First-principles data

* zinc-blende GaSb [F-43m], Ti on Ga's site: DD-RSH-CAM distance from the Ti atom to its nearest neighbour, Sb (charge 0) 2.69 Å, displacement of the Ti atom from the lattice site (charge 0) 0.18 Å, distance from the Ti atom to its nearest neighbour, Sb (charge -1) 2.71 Å, displacement of the Ti atom from the lattice site (charge -1) 0.07 Å